First-principles data

crystal  space group  case  method  remark  result
polar orthorhombic (Pca21) ZrO2 with Al on 6.25% of the cation sites and compensating vacancies on 1.56% of the O sites  -  biaxially strained (+1%) (111) film, single Zr30Al2O63 SQS, coherent polarization reversal by exchange of the polar and nonpolar spacer layers  r²SCAN+rVV10  -  mean anion travel with respect to the cation sublattice 0.399 Å; Z* of an anion averaged over its travel -1.97 e
tungsten in place of an tantalum atom in amorphous Ta4N  -  avg. over sites  RPBE on r²SCAN geometries  not checked against measurements; a learned potential made the glass; some hops differ from the host atom's; sites were chosen for an easy hop of the host's atom  defect-pair binding energy with a neighbouring V_Ta (positive: attractive, negative: repulsive) -0.17 eV; activation energy of the vacancy hop relative to that of Ta itself (difference in barriers minus vacancy binding) 0.63 eV
rutile TiO2 supercell (8 formula units) containing 1 oxygen vacancy and 1 Mg substituting for Ti  -  (101) film commensurately strained to a RuO2 substrate, minimum-energy configuration among those examined, P1, ideal rutile crystal axes, single domain, 0 K, all strains held constant  DFT (PBEsol)  the same calculation in r2SCAN+rVV10 missed its lab check; for one orientation of the dopants; the cell is polar, so this may be a frozen ferroelectric's response; undoped rutile TiO2 comes out much too soft  minimum principal static relative permittivity 59.6; intermediate principal value of the static permittivity tensor 68.4; largest eigenvalue of the static dielectric tensor 105
2×1-reconstructed (100) face of silicon with one hydrogen atom chemisorbed on every dimer atom  -  band of the Si-H stretch of SiH bonded to Ru and three Si (one mode per cell) at the reacting site after the step Si-H* + RuCp2 → Si-Ru(C5H5)* + CpH, simulation cell of 1.2 nm²  r²SCAN+rVV10  the product may have lower forms  ⟨d⟩ of the stretching bonds 1.513 Å; Cartesian interatomic force constant along the bond 13.8 eV/Å²
process ScOF(g) + e⁻ → ScO(g) + F⁺(g) + 2e⁻  -  -  PBE0-D3(BJ)//ωB97X-D3(BJ)  not checked against measurements  thermochemical reaction threshold ΔE(0 K) 23.33 eV
isolated C⁰–Zr⁰ atom pair  -  lowest-energy spin-unrestricted solution found  scalar-relativistic r²SCAN  spin-contaminated, so the true ground state's may differ  excess of α over β electrons at an interatomic distance of 0.5 Å 0.00; excess of α over β electrons at an interatomic distance of 0.6 Å 0.00; excess of α over β electrons at an interatomic distance of 1.1 Å 0.00; excess of α over β electrons at an interatomic distance of 1.5 Å 0.00
O-deficient orthorhombic Pca2_1 HfO2 with uncompensated vacancies on 1.56% of the O sites  -  +2% biaxially strained single-domain (111) film, Hf32O63 cell, axes 1 and 3 along the long axis and the fluorite-referenced polarization, respectively  DFT-LDA  not checked against measurements  piezoelectric stress constant e33 -1.47 C/m²; piezoelectric stress constant e31 -1.72 C/m²; piezoelectric stress constant e32 -1.44 C/m²; piezoelectric stress constant e15 -0.27 C/m²; piezoelectric stress constant e24 0.73 C/m²
β-gallium oxide  -  substitutional Mg impurity at the Ga site (MgGa), charge 0, spin 1/2, on the Ga site with 6 O at a mean 2.00 Å, about C1 symmetry, nucleus: Mg with 6 O at 1.98 to 2.15 Å, part of the defect, 2.15 Å from the atom with the most spin  r²SCAN on HSE06 geometries  -  ²⁵Mg nuclear quadrupole coupling constant 6.22 MHz; net spin within the atom's Voronoi cell -0.005 electrons
SiH2CH3_ad → SiHCH3_ad + H_ad on IrSi (011) (Si-terminated, axes b < a < c)  -  -  harmonic transition-state theory on rev-vdW-DF2  this method missed its lab check on barriers; no saddle was found on the path  lg(k_fwd/s⁻¹) at 200 °C 10.3; lg(k_fwd/s⁻¹) at 300 °C 10.9; lg(k_fwd/s⁻¹) at 400 °C 11.3; lg(k_rev/s⁻¹) at 300 °C, site-normalised, unit coverages 8.4
beta-silicon carbide  -  vacancy on the C sublattice (VC), lowest-energy configuration for each charge state  HSE06 hybrid DFT  not checked against measurements  relaxation volume in charge state +1 with the Fermi level at the valence band maximum -1.4 Å^3; trace of the relaxation volume tensor for q = +1, EF at the CBM -1.8 Å^3; biaxial strain coefficient of the defect formation energy ((001) plane, tensile positive), lowest value over all orientations, charge state +1, Fermi energy at the valence-band edge -34 meV/%; largest (most positive) strain derivative of the formation energy among defect orientations, (001) biaxial tension, charge state +1, Fermi level at the valence band maximum 150 meV/%; minimum ∂E_form/∂ε over orientations, uniaxial tension along [110] with lateral relaxation, charge state +1, Fermi level at Ev -18 meV/%; formation energy change per unit tensile strain under [110] uniaxial stress, highest value over orientations, q = +1, EF at the valence band maximum 79 meV/%
*H2O + *O → 2 *OH over IrAl(110) (Al/Ir-terminated)  -  -  optB88-vdW//rev-vdW-DF2  the same calculation in rev-vdW-DF2 missed its lab check  barrier height from the separately adsorbed reactants 0.38 eV
ditungsten carbide  P-31m  dissolved Ti, Δμi ≤ 0 and vacancy E_f ≥ 0 as the only bounds on the rich limits, no limits from other compounds  r2SCAN meta-GGA  not checked against measurements  activation energy for interstitial diffusion at equilibrium under W-rich conditions, referenced to the most stable site 7.51 eV; activation energy for interstitial diffusion at equilibrium under C-rich conditions, referenced to the most stable site 7.55 eV
bare Mo(110) surface  -  C atom (bonded to H and 2 C, and to Mo of the surface) of intact adsorbed (benzene)(1,3-cyclohexadiene)ruthenium, adsorbate coverage of 0.89 per nm²  r²SCAN ΔSCF on r²SCAN+rVV10 geometries  not checked against measurements; partly dissociated, with a bond stretched by over 18%  core-level C 1s binding-energy shift (relative to C bonded to H, 2 C and Ru in gaseous Ru(C6H6)(chd), 1.42, 1.42 and 2.21 Å from its heavy neighbours, after adding the adsorbate-free surface's work function) -2.13 eV; initial-state part of the C 1s shift (relative to C bonded to H, 2 C and Ru in gaseous Ru(C6H6)(chd), 1.42, 1.42 and 2.21 Å from its heavy neighbours, after adding the adsorbate-free surface's work function) 0.29 eV; final-state (screening) part of the C 1s shift (relative to C bonded to H, 2 C and Ru in gaseous Ru(C6H6)(chd), 1.42, 1.42 and 2.21 Å from its heavy neighbours, after adding the adsorbate-free surface's work function) -2.42 eV
the reaction Ti(N(CH3)2)* + H* → Ti* + HN(CH3)2* on Al-terminated Al3Ti(110)  -  -  optB88-vdW//rev-vdW-DF2  this method puts whole depositions too far uphill; the program warned about an electronic state  energy change of the surface reaction, each species adsorbed on its own 0.58 eV
periodic bulk crystal of AlF3  R-3c  etch reaction AlF3(s) + NMe3(g) → AlF3(NMe3)(g)  RPBE//r²SCAN+rVV10  only r2SCAN+rVV10 has a lab check's verdict  energy change of the overall reaction per etched atom 0.31 eV
rutile TiO2 with 5 Sn for Ti in 8 formula units  -  one quasi-random cell, stress-free, space group Imm2, the ideal rutile cell's axes a ≤ b  r²SCAN+rVV10  not checked against measurements; undoped rutile TiO2 comes out much too soft; includes local shifts around the defects  mean polar off-centring of titanium along the a axis 0.060 Å; mean polar displacement Δ_Ti along b 0.060 Å; mean polar off-centring of titanium along the c axis 0.000 Å